Formula & Case & Method & Remark & Result \\
\hline
gaseous MgCp(NHMe) & name: (cyclopentadienyl)(methylamido)magnesium & ωB97M-V without VV10//ωB97X-D3(BJ) & not checked against measurements & orientationally averaged static electronic polarizability 14.3 Å³ \\
isolated neutral Si–Cd diatomic system & zero of energy at infinitely separated atoms, lowest electronic state obtained & scalar-relativistic Hartree-Fock & not checked against measurements & V(r = 0.2 Å) 11884.8 eV; V(r = 0.25 Å) 7310.8 eV; V(r = 0.3 Å) 4852.7 eV; V(r = 0.35 Å) 3382.4 eV; V(r = 0.4 Å) 2383.3 eV; V(r = 0.45 Å) 1709.1 eV \\